Calculated properties

Calculations on hexafluorobutadiene adsorbed on GaN(0001), with OH on three in four of the top Ga atoms and H2O on the rest (coverage 0.95 per nm², intact) with r2SCAN+rVV10 (remark: the slab has an unscreened polarization field; the surface is metastable, as it has a lower form; at best metastable, as a reacted form is lower in r2SCAN+rVV10) yield a closest-contact distance between adsorbate F and surface H atoms not bonded to each other of 2.38 angstrom.